Simulation summary

[HSE06-D3(BJ)//r2SCAN+rVV10] clean GaAs(110) with its in-plane lattice constants changed by −3.0%, neutral Al atom on Ga's site, 1.27 nm² surface cell (remark: r2SCAN+rVV10 missed its lab check): total-energy difference E_surface layer − E_6th layer = 0.21 eV, ΔE_seg(L6→L2), negative for favourable segregation = -0.03 eV, segregation energy from the 6th to the 3rd atomic layer, negative if favorable = 0.00 eV, segregation energy from the sixth to the fourth atomic layer, negative if favourable = 0.00 eV
[r2SCAN+rVV10] clean (110)-oriented GaP surface, neutral N atom on P's site, 1.25 nm² surface cell (remark: this method missed its lab check): total-energy difference E_surface layer − E_6th layer = -0.25 eV, ΔE_seg(L6→L2), negative for favourable segregation = -0.28 eV, segregation energy from the 6th to the 3rd atomic layer, negative if favorable = 0.07 eV, segregation energy from the sixth to the fourth atomic layer, negative if favourable = -0.03 eV
[RPBE//r2SCAN+rVV10] clean (110)-oriented GaSb surface, neutral Mg atom on Ga's site, 1.58 nm² surface cell (remark: r2SCAN+rVV10 missed its lab check): total-energy difference E_surface layer − E_6th layer = -0.08 eV, ΔE_seg(L6→L2), negative for favourable segregation = -0.24 eV, segregation energy from the 6th to the 3rd atomic layer, negative if favorable = 0.02 eV, segregation energy from the sixth to the fourth atomic layer, negative if favourable = -0.01 eV
[RPBE//r2SCAN+rVV10] clean (110)-oriented GaSb surface, neutral P atom on Sb's site, 1.58 nm² surface cell (remark: r2SCAN+rVV10 missed its lab check): total-energy difference E_surface layer − E_6th layer = 0.21 eV, ΔE_seg(L6→L2), negative for favourable segregation = -0.05 eV, segregation energy from the 6th to the 3rd atomic layer, negative if favorable = 0.09 eV, segregation energy from the sixth to the fourth atomic layer, negative if favourable = -0.01 eV
[r2SCAN+rVV10] H-covered Ge(110), neutral In atom on Ge's site, 1.36 nm² cell (remark: this method missed its lab check): total-energy difference E_surface layer − E_6th layer = 0.12 eV, ΔE_seg(L6→L2), negative for favourable segregation = -0.04 eV, segregation energy from the 6th to the 3rd atomic layer, negative if favorable = 0.01 eV, segregation energy from the sixth to the fourth atomic layer, negative if favourable = -0.02 eV, sixth-to-top-layer segregation energy, site H evolved as ½ H2 (negative = favourable) = -0.20 eV
[r2SCAN+rVV10] clean (110)-oriented AlSb surface, neutral Bi atom on Sb's site, 1.61 nm² surface cell (remark: this method missed its lab check): total-energy difference E_surface layer − E_6th layer = -0.30 eV, ΔE_seg(L6→L2), negative for favourable segregation = -0.03 eV, segregation energy from the 6th to the 3rd atomic layer, negative if favorable = -0.03 eV, segregation energy from the sixth to the fourth atomic layer, negative if favourable = 0.00 eV
[RPBE//r2SCAN+rVV10] clean (110)-oriented GaP surface, neutral O atom on P's site, 1.25 nm² surface cell (remark: r2SCAN+rVV10 missed its lab check): total-energy difference E_surface layer − E_6th layer = -0.97 eV, ΔE_seg(L6→L2), negative for favourable segregation = -0.32 eV